Computed values

According to RPBE ΔSCF on r2SCAN+rVV10 geometries, a surface Ru atom (bonded to H and 9 Ru; level with the adsorbate-free surface's top heavy atom) beside the adsorbed product of the step Ru(EtCp)2 → Ru(EtCp)* + EtCp* on adsorbate-free Ru (0001) facet (coverage 0.99 per nm²) (remark: its lab check passed, but had no case like this; the product may have lower forms) has a Ru 3d5/2 binding energy (referenced to the Fermi level, calibrated to one measured line) of 279.76 eV and a Ru 3d5/2 CLS relative to the substrate component of -0.24 eV.